Computed values

| Compound | Space group | Theory | Average DOS within approximately ±0.2 eV of the Fermi level [states/eV per atom] |
|---|---|---|---|
| TaNb2W4Ru | #166 | HSE12s | 0.381 |